Compound, Symmetry, Case, Method, Remark, Result, measured
trigonal lithium niobate, -, -, HSE06@PBE, -, calculated band gap 5.46 eV, band gap = 4.0 eV (trigonal)
CrB-type calcium monosilicide (001), -, 13.5 Å film, DFT-PBEsol, -, work function 3.30 eV, -
hexagonal NbWS2Se2, P-6m2, "tantalum on the niobium site (TaNb), 1 in 4", DFT (LDA), doubtful: it includes the strain energy of another functional's geometry, substitution energy 0.26 eV, -
InFe3O6, R3, "Mn substituting for Fe (site 3 of 3), 1 in 12", DFT-PBEsol, -, net spin moment of the cell 17 μB; largest spin moment on one atom 3.676 μB, -
TaMoC2, P-6m2, "Nb substituting for Ta, 1 in 9", DFT (LDA), -, density of states within about 0.4 eV of the Fermi level 0.478 states/eV per atom, -
In4GaSb2As3, Cm, -, PBEsol+D3(BJ), -, formation energy -0.10 eV per atom, -
Cu2Ag2SO, Cmm2, -, MACE-MPA-0 (machine-learned potential), -, bulk modulus 60 GPa, -
monoclinic SiGe, Cm, "neutral silicon vacancy defect (VSi) (next to 2 Ge and 2 Si), 36-atom cell, Ge-rich", DFT-r2SCAN, doubtful: it includes the strain energy of another functional's geometry, formation energy 3.50 eV, -